Q: What does r²SCAN give for an interstitial hydrogen atom adjacent to a missing oxygen atom (H_i–v_O) in α-Al2O3 (charge state -3) (remark: leaves out electrons in basins with no nucleus)?
A: The Bader partial charge q on one aluminum atom lying 1.3 Å from the defect center is 1.93 e, the Bader partial charge q on one aluminum atom lying 1.7 Å from the defect center is 2.43 e, the Bader partial charge q on one aluminum atom lying 2.1 Å from the defect center is 2.25 e, the Bader partial charge q on one aluminum atom lying 2.3 Å from the defect center is 2.39 e, the 2-atom average of the O net atomic charge (Bader) at 2.5 Å from the defect center is -1.67 e and the 2-atom average of the O net atomic charge (Bader) at 2.6 Å from the defect center is -1.69 e.